Simulation summary

crystal  space group  method  formation energy [eV/atom]
strontium palladium zinc germanide (SrPdZnGe2)  No. 119  r²SCAN  -0.60